Simulation summary

MoPt2-type Pt2V(110) slab, 8.9 Å film by PBE -> density of states within about 0.2 eV of the Fermi level 1.203 states/eV per atom
TaB [Fm-3m], (001) surface, 18.4 Å film by PBE -> density of states within about 0.2 eV of the Fermi level 0.186 states/eV per atom